GGA-PBEsol gives YGa2AlN4 (space group Pmm2) a CBM effective mass of 0.22 mₑ. GGA-PBEsol predicts that As3 S1 Sc4 (space group Cmmm) ((001)-plane biaxial strain: +2%) (remark: without LO-TO splitting) has an ω_max(Γ) of 276 cm-1.